First-principles data

When Cd₃PbSe₂S₂ (space group P1) (P1 atomic arrangement with 50% mixed pairs) is calculated with r2SCAN meta-GGA (remark: doubtful: it includes the strain energy of another functional's geometry), the energy relative to the Cm ordering with 64% unlike pairs is 13.45 meV/atom.